Np₂Rh₃Ir₃ in Pmmm by r²SCAN → average Bader volume of Np 16.0 Å^3, average Bader volume of Rh 15.4 Å^3, average Bader volume of Ir 17.6 Å^3
Sc₆Zn₂₃Si in Fm3̄m by r²SCAN → G 48.1 GPa, Young's modulus 123 GPa, Poisson's coefficient ν 0.28, ρ_calc 6.42 g/cm³, bulk modulus (K) 94.4 GPa, A^U 1.1
CaAg₅In₇ in Imm2 by r²SCAN → CIELAB lightness L* 89, color coordinate a* 1, b* (CIELAB color) 1, C* value in CIELAB color space 1
YNiAl₄ in Cmcm by r²SCAN → interband contribution to ε_2 at 3 eV 18, interband contribution to ε_2 at 5 eV 8.1